{"formula": "GaCuSeS", "sg": "Cc", "xc": "r2SCAN", "max. longitudinal piezo coefficient e [C/m2]": 0.13, "maximum longitudinal piezoelectric coefficient d33* [pC/N]": 1.0, "largest piezoelectric shear constant d [pC/N]": 1.1, "hydrostatic charge coefficient dh (absolute value) [pC/N]": 0.9, "largest longitudinal piezoelectric voltage constant [mV m/N]": 10.9, "largest electromechanical coupling k_t² [%]": 0.1}
{"formula": "Ge7F16", "sg": "Cc", "xc": "r²SCAN+rVV10 and r²SCAN", "max. longitudinal piezo coefficient e [C/m2]": 2.22, "maximum longitudinal piezoelectric coefficient d33* [pC/N]": 51.5, "hydrostatic charge coefficient dh (absolute value) [pC/N]": 36.8, "largest longitudinal piezoelectric voltage constant [mV m/N]": 137, "largest electromechanical coupling k_t² [%]": 28.0, "highest e31,f under substrate clamping [C/m2]": 1.38}
{"formula": "Ag3VSe2S2", "sg": "Cmm2", "xc": "r²SCAN+rVV10 and r²SCAN", "max. longitudinal piezo coefficient e [C/m2]": 0.10, "maximum longitudinal piezoelectric coefficient d33* [pC/N]": 9.9, "largest piezoelectric shear constant d [pC/N]": 18.4, "hydrostatic charge coefficient dh (absolute value) [pC/N]": 1.1, "largest longitudinal piezoelectric voltage constant [mV m/N]": 174, "largest electromechanical coupling k_t² [%]": 0.5}
{"formula": "ScCuBi2S5", "sg": "Cmc2_1", "xc": "r2SCAN", "max. longitudinal piezo coefficient e [C/m2]": 1.61, "maximum longitudinal piezoelectric coefficient d33* [pC/N]": 30.5, "largest piezoelectric shear constant d [pC/N]": 60.5, "hydrostatic charge coefficient dh (absolute value) [pC/N]": 8.9, "largest longitudinal piezoelectric voltage constant [mV m/N]": 141, "largest electromechanical coupling k_t² [%]": 15.2}
{"formula": "InTaO4", "sg": "Pnc2", "xc": "r2SCAN", "max. longitudinal piezo coefficient e [C/m2]": 2.05, "maximum longitudinal piezoelectric coefficient d33* [pC/N]": 11.7, "largest piezoelectric shear constant d [pC/N]": 27.1, "hydrostatic charge coefficient dh (absolute value) [pC/N]": 3.7, "largest longitudinal piezoelectric voltage constant [mV m/N]": 57.1, "largest electromechanical coupling k_t² [%]": 7.7}
{"formula": "TiP2S6", "sg": "Fdd2", "xc": "r²SCAN+rVV10 and r²SCAN", "max. longitudinal piezo coefficient e [C/m2]": 0.23, "hydrostatic charge coefficient dh (absolute value) [pC/N]": 7.9, "largest electromechanical coupling k_t² [%]": 0.7, "highest e31,f under substrate clamping [C/m2]": 0.13, "max. energy harvesting FoM [GPa]": 0.29}
{"formula": "CoFeAlO4", "sg": "P4122", "xc": "r²SCAN+U and HSE06", "max. longitudinal piezo coefficient e [C/m2]": 0.00, "maximum longitudinal piezoelectric coefficient d33* [pC/N]": 0.0, "largest piezoelectric shear constant d [pC/N]": 0.1, "hydrostatic charge coefficient dh (absolute value) [pC/N]": 0.0, "largest longitudinal piezoelectric voltage constant [mV m/N]": 0.0, "largest electromechanical coupling k_t² [%]": 0.0}
{"formula": "BaSrZn2O2Te2", "sg": "P3m1", "xc": "r2SCAN", "max. longitudinal piezo coefficient e [C/m2]": 0.33, "maximum longitudinal piezoelectric coefficient d33* [pC/N]": 6.1, "largest piezoelectric shear constant d [pC/N]": 13.8, "hydrostatic charge coefficient dh (absolute value) [pC/N]": 2.8, "largest longitudinal piezoelectric voltage constant [mV m/N]": 60.7, "largest electromechanical coupling k_t² [%]": 1.4}
{"formula": "alpha-BeSO4", "xc": "r2SCAN", "max. longitudinal piezo coefficient e [C/m2]": 0.11, "maximum longitudinal piezoelectric coefficient d33* [pC/N]": 1.4, "largest piezoelectric shear constant d [pC/N]": 5.9, "hydrostatic charge coefficient dh (absolute value) [pC/N]": 0.0, "largest longitudinal piezoelectric voltage constant [mV m/N]": 37.5, "largest electromechanical coupling k_t² [%]": 0.3}
{"formula": "ZnK2Si2O6", "sg": "C222_1", "xc": "r2SCAN", "max. longitudinal piezo coefficient e [C/m2]": 0.22, "maximum longitudinal piezoelectric coefficient d33* [pC/N]": 3.3, "largest piezoelectric shear constant d [pC/N]": 6.5, "hydrostatic charge coefficient dh (absolute value) [pC/N]": 0.0, "largest longitudinal piezoelectric voltage constant [mV m/N]": 49.1, "largest electromechanical coupling k_t² [%]": 0.7}
{"formula": "Ga2SrO4", "sg": "P2_1", "xc": "r2SCAN", "max. longitudinal piezo coefficient e [C/m2]": 1.05, "maximum longitudinal piezoelectric coefficient d33* [pC/N]": 12.3, "largest piezoelectric shear constant d [pC/N]": 15.2, "hydrostatic charge coefficient dh (absolute value) [pC/N]": 7.2, "largest longitudinal piezoelectric voltage constant [mV m/N]": 125, "largest electromechanical coupling k_t² [%]": 9.8}
{"formula": "Ga2AuCuO4", "sg": "P-6m2", "xc": "r2SCAN", "max. longitudinal piezo coefficient e [C/m2]": 0.05, "maximum longitudinal piezoelectric coefficient d33* [pC/N]": 0.3, "largest piezoelectric shear constant d [pC/N]": 0.6, "hydrostatic charge coefficient dh (absolute value) [pC/N]": 0.0, "largest longitudinal piezoelectric voltage constant [mV m/N]": 2.8, "largest electromechanical coupling k_t² [%]": 0.0}